First-principles data

We ran DFT-PBEsol on W2TaSi6 (Fmmm, No. 69) (remark: without LO-TO splitting) and found that its top zone-centre optical mode is 420 cm⁻¹. When Mg6Se2TeS3 (P1, No. 1) is calculated with DFT-PBEsol (remark: without LO-TO splitting), the top zone-centre optical mode is 340 cm⁻¹. When InAlP2 (P-4m2, No. 115) (+3% biaxial strain in the (100) plane) is calculated with DFT-r2SCAN (remark: without LO-TO splitting), the top zone-centre optical mode is 417 cm⁻¹. When W3Ta8Mo (Immm, No. 71) (at 8 GPa) is calculated with EAM (force field) (remark: without LO-TO splitting), the top zone-centre optical mode is 220 cm⁻¹.